Calculated properties

arsenic vacancy near the HfO2/GaAs(110) interface (3.1 Å into the GaAs from interface 1, the upper (110) face of GaAs against HfO2, at a site bonded to 4 Ga) was studied in TASK (remark: one site in one model; the defect moves or rebonds away from this site; not converged with the cell's size; the same calculation in HSE06 missed its lab check), where its -1/-3 trap level above the GaAs valence band edge equals 0.94 eV.
Within TASK, an As vacancy close to the interface between Al2O3 and the As-terminated GaAs(001) surface (9.4 Å into the GaAs from interface 1, the upper As-terminated (001) face of GaAs against Al2O3, at a site bonded to 4 Ga) (remark: one site in one model; a metastable level in HSE06; the same calculation in HSE06 missed its lab check) is found to have a +1/0 trap level above the GaAs valence band edge of 0.63 eV and a 0/-1 trap level above the GaAs valence band edge of 0.33 eV.